Computed values

When HfSiC2 (Pmc2_1) is calculated with vdW-DF3-opt2, the formation energy per atom is -0.19 eV per atom.

We ran rVV10 on InSbSeTe2 (C2/m) and found that its formation energy per atom is -0.25 eV per atom.

When ordered InP0.2Sb0.8 (R3m) is calculated with hybrid DFT (HSE06) (remark: doubtful: it includes the strain energy of another functional's geometry), the formation energy per atom is -0.21 eV per atom.

When CaAlF6 (Fm-3m) is calculated with mBEEF, the formation energy per atom is -3.39 eV per atom.

We ran hybrid DFT (HSE06) on Cs3La2ScS6 (Cm) and found that its formation energy per atom is -1.98 eV per atom.

We ran hybrid DFT (HSE06) on Pt4SiP (R-3m) and found that its formation energy per atom is -0.58 eV per atom.

When In3GaAl3P7 (R3m) is calculated with PET-MAD-S 1.6 (machine-learned potential), the formation energy per atom is -0.52 eV per atom.

When ordered AlAs0.5Sb0.5 (R3m) is calculated with DFT (r2SCAN), the formation energy per atom is -0.40 eV per atom.

We ran WC on CaWSe4 (I4_1/a) (remark: doubtful: it includes the strain energy of another functional's geometry) and found that its formation energy per atom is -0.64 eV per atom.

When AuCuZn4 (C2/m) is calculated with PET-OMat-S (machine-learned potential), the formation energy per atom is -0.11 eV per atom.

We ran r2SCAN+D4 on Ag3Te2 (P-3m1) and found that its formation energy per atom is -0.04 eV per atom.

When MgZr3Cu2NiAl2 (Amm2) is calculated with DFT (r2SCAN), the formation energy per atom is -0.42 eV per atom.

When LaCN2Cl (P2_1/m) is calculated with DFT (PBEsol), the formation energy per atom is -1.31 eV per atom.

When Nb2Cu (P4/nmm) is calculated with hybrid DFT (HSE06), the formation energy per atom is 0.05 eV per atom.

When SrCaZn (P4/nmm) is calculated with r2SCAN+D3(BJ), the formation energy per atom is -0.09 eV per atom.

We ran PET-OMat-S (machine-learned potential) on Cs2NaLiTe2 (P-4m2) and found that its formation energy per atom is -1.05 eV per atom.

When AlGaSe5 (I-4) is calculated with SCAN+rVV10, the formation energy per atom is -0.53 eV per atom.

When KSrPdAg (Amm2) is calculated with LAK (remark: doubtful: it includes the strain energy of another functional's geometry), the formation energy per atom is -0.22 eV per atom.

When ordered Hf0.5Zr0.5S2 (C2/c) is calculated with rev-vdW-DF2, the formation energy per atom is -1.81 eV per atom.

When Y2ScGa6 (P6/mmm) is calculated with DFT (r2SCAN), the formation energy per atom is -0.71 eV per atom.

When ordered Mg0.25Cd0.75Se0.25Te0.75 (R3m) is calculated with DFT (PBEsol), the formation energy per atom is -0.56 eV per atom.

When Ca2SeH2 (P-3m1) is calculated with BEEF-vdW, the formation energy per atom is -1.13 eV per atom.

When AcLuS3 (Cmcm) is calculated with hybrid DFT (HSE06), the formation energy per atom is -2.39 eV per atom.

When AsTeF (P6_3mc) is calculated with SOGGA, the formation energy per atom is -0.80 eV per atom.